Computed values

Within BEEF-vdW, C1 Hf3 N3 Nb1 in P4/mmm, no. 123 is found to have an electronic density of states near the Fermi level (within about 0.2 eV) of 0.339 states/eV per atom.
Within DFT (LDA), Si3GeSn2 in I-4m2 is found to have a lowest Γ-point phonon frequency excluding acoustic modes (imaginary reported as negative) of 62.33 cm^-1.
Ag1 Cu2 O4 Sb1 in I-42m, no. 121 was studied in hybrid DFT (HSE06), where its calculated minimum direct energy gap equals 0.209 eV.
Within TPSSh, O6 Pd1 V2 in P-1, no. 2 (with the lattice vectors of CuV2O6) is found to have a calculated band gap of 1.83 eV.
anti-CdI2-type Ti2O (+2% strain along [1-100], no Poisson relaxation) was studied in DFT (PBEsol) (remark: without LO-TO splitting), where its highest phonon wavenumber at q = 0 (without LO–TO splitting) equals 492 cm^-1.
Lu1 O8 Ta2 Y1 in P2, no. 3 was studied in DFT (r2SCAN), where its CBM effective mass equals 1.85 m0.
Mg2 O8 Sb2 Sr1 in R-3, no. 148 was studied in MACE-MPA-0 (machine-learned potential), where its lowest Γ-point phonon frequency excluding acoustic modes (imaginary reported as negative) equals -77.84 cm^-1.
PbSi5 in C2/m (-1.2% biaxial strain in the (001) plane) was studied in DFT (r2SCAN), where its lowest Γ-point phonon frequency excluding acoustic modes (imaginary reported as negative) equals 40.84 cm^-1.
Within Stillinger-Weber (force field), Hg1 Te5 Zn4 in P3m1, no. 156 (remark: without LO-TO splitting) is found to have a highest phonon wavenumber at q = 0 (without LO–TO splitting) of 276 cm^-1.
Co1 Cu1 Ni2 in P4/mmm, no. 123 was studied in DFT (r2SCAN), where its total magnetic moment per atom equals 0.82 μ_B/atom.
Within hybrid DFT (HSE06), As1 Ga1 In4 P4 in I-4m2, no. 119 is found to have a calculated minimum direct energy gap of 1.232 eV.
Within DFT (r2SCAN), Ag6 In1 Sn1 in Fm-3m, no. 225 is found to have an E_form of 0.01 eV per atom.
Within vdW-DF3-opt1, Zn2Hg2SSe3 in P3m1 is found to have a calculated band gap of 0.00 eV.
Within PBE0, Al2SiTe in I-42d is found to have a calculated band gap of 2.23 eV.
Within rev-vdW-DF2, antifluorite Li2Te in Fm-3m (-0.5% biaxial strain in the (001) plane) is found to have a lowest Γ-point phonon frequency excluding acoustic modes (imaginary reported as negative) of 250.2 cm^-1.
Hf1 Rh2 Zn1 in P4/mmm, no. 123 was studied in DFT (PBEsol), where its ⟨vF⟩ equals 5.372 10⁵ m/s.
Sn1 Ta3 in Cmcm, no. 63 was studied in MS-B86bl, where its calculated band gap equals 0.00 eV. In experiments on Sn1 Ta3 (A15, Pm-3n), the band gap is 0 eV (a metal, no gap).
Within MACE-MPA-0 (machine-learned potential), Ge3 Si1 Te4 Ti4 in I-42m, no. 121 is found to have an arithmetic mean of the Voigt and Reuss shear moduli of 70.10 GPa, a Young's modulus (Voigt–Reuss–Hill average) of 163.3 GPa, a maximum phonon frequency at Γ (simulation cell) of 287.8 cm^-1, a Voigt-Reuss-Hill Poisson ratio ν_VRH of 0.165, a polycrystalline P-wave velocity of 5.053 km/s and an isotropic aggregate VS of 3.202 km/s.
Within optB88-vdW, Mg2 S2 Se3 Te1 Zn4 in C2, no. 5 (remark: doubtful: it includes the strain energy of another functional's geometry) is found to have an E_form of -0.95 eV per atom.
Ca1 Mg3 in Fm-3m, no. 225 was studied in DFT (PBEsol) (remark: without LO-TO splitting), where its highest phonon wavenumber at q = 0 (without LO–TO splitting) equals 231 cm^-1.
Within DFT (PBEsol), CsLiMnTe2 in I-4m2 (remark: not the ground state) is found to have a CBM effective mass of 1.23 m0.
Within r²SCAN+rVV10, YLu3Ni4Sb4 in P-43m is found to have a CBM effective mass of 0.70 m0.
Within DFT (r2SCAN), Co4PtAl5 in P4/mmm (+1.12% shear strain between [110] and [001]) is found to have a calculated band gap of 0.00 eV.
Within DFT (r2SCAN), K1 O3 Ta1 in Pm-3m, no. 221 (sheared by +1.2% between the [110] and [001] axes) is found to have a strain energy per atom of 0.616 meV/atom and a shearing stress of 1.292 GPa.